| Formula | Case | Method | Remark | Result |
|---|---|---|---|---|
| gaseous MoSF⁺ | cation of: fluorosulfidomolybdenum | ωB97M-V//ωB97X-D3(BJ) | - | spin degeneracy of the electronic ground state 3 |
| gaseous BiMe⁺ | cation of: methylbismuth | ωB97M-V//ωB97X-D3(BJ) | - | spin degeneracy of the electronic ground state 2 |
| gaseous Hf(NEt2)2 | name: bis(diethylamido)hafnium | ωB97M-V//ωB97X-D3(BJ) | - | spin degeneracy of the electronic ground state 1 |
| gaseous IrBr4⁻ | anion of: iridium tetrabromide | ωB97M-V//ωB97X-D3(BJ) | - | spin degeneracy of the electronic ground state 3 |
| gaseous BI2⁻ | anion of: boron diiodide | ωB97M-V//ωB97X-D3(BJ) | - | spin degeneracy of the electronic ground state 1 |
| gaseous ZrF(OH) | name: fluoro(hydroxo)zirconium | ωB97M-V//ωB97X-D3(BJ) | a ground state's spin is unsure | spin degeneracy of the electronic ground state 3 |
| gaseous IrCp(SMe2)⁺ | cation of: (cyclopentadienyl)(dimethyl sulfide)iridium | ωB97M-V//ωB97X-D3(BJ) | - | spin degeneracy of the electronic ground state 2 |
| gaseous AlMeI⁻ | anion of: iodo(methyl)aluminium | ωB97M-V//ωB97X-D3(BJ) | - | spin degeneracy of the electronic ground state 1 |
| gaseous TaOCl2⁻ | anion of: dichlorooxotantalum | ωB97M-V//ωB97X-D3(BJ) | - | spin degeneracy of the electronic ground state 1 |
| gaseous Bi(SH)2⁺ | cation of: bis(sulfanyl)bismuth | ωB97M-V//ωB97X-D3(BJ) | - | spin degeneracy of the electronic ground state 1 |
| gaseous Ir(dmp)3 | dmp: 3-dimethylaminopropyl | ωB97M-V//PBE0-D3(BJ) | - | ground-spin-state multiplicity 1 |
| gaseous SnCl(OEt) | name: chloro(ethoxo)tin | ωB97M-V//ωB97X-D3(BJ) | - | spin degeneracy of the electronic ground state 1 |
| gaseous Co(SiH3)(CO)4⁺ | cation of: tetracarbonyl(silyl)cobalt | ωB97M-V//ωB97X-D3(BJ) | - | spin degeneracy of the electronic ground state 2 |
| gaseous Ru(guan)3 | guan: N,N'-diisopropyl-2-dimethylamidoguanidinato | ωB97M-V//PBE0-D3(BJ) | - | ground-spin-state multiplicity 2 |
| gaseous TeH | - | ωB97M-V//PBE0-D3(BJ) | spin-orbit coupling is treated only roughly | ground-spin-state multiplicity 2 |
| gaseous W(CO)4(CNMe)⁻ | anion of: tetracarbonyl(methyl isocyanide)tungsten | ωB97M-V//ωB97X-D3(BJ) | - | spin degeneracy of the electronic ground state 2 |
| gaseous RuHF⁻ | anion of: fluorohydridoruthenium | ωB97M-V//ωB97X-D3(BJ) | - | spin degeneracy of the electronic ground state 4 |
| gaseous Ru(CO)(PH3)⁺ | cation of: carbonyl(phosphine)ruthenium | ωB97M-V//ωB97X-D3(BJ) | - | spin degeneracy of the electronic ground state 2 |
| gaseous [CuMe]2 | - | ωB97M-V//PBE0-D3(BJ) | - | ground-spin-state multiplicity 1 |
| gaseous CuHCl⁺ | rearranged, cation of: chlorohydridocopper | ωB97M-V//ωB97X-D3(BJ) | - | spin degeneracy of the electronic ground state 1 |
| gaseous AsH(iPr)⁺ | rearranged, cation of: hydrido(isopropyl)arsenic | ωB97M-V//ωB97X-D3(BJ) | - | spin degeneracy of the electronic ground state 1 |
| gaseous AlMe(vinyl)⁻ | anion of: methyl(vinyl)aluminium | ωB97M-V//ωB97X-D3(BJ) | - | spin degeneracy of the electronic ground state 1 |
| gaseous Mo(SiH3)I3 | - | ωB97M-V//ωB97X-D3(BJ) | - | ground-state spin degeneracy 2S+1 3 |
| gaseous Si(OtBu) | name: (tert-butoxo)silicon | ωB97M-V//ωB97X-D3(BJ) | - | spin degeneracy of the electronic ground state 2 |